Computed values

According to DFT-PBEsol, orthorhombic AlIn4P3Sb2 [Imm2, #44] has an elastic Debye temperature of 259.4 K.

According to DFT-r2SCAN, trigonal Ge12PbSn3 [P3m1, #156] (+0.5% [11-20] uniaxial strain) has an energy relative to the unstrained cell of 0.111 meV/atom and a uniaxial stress, positive in tension of 0.430 GPa.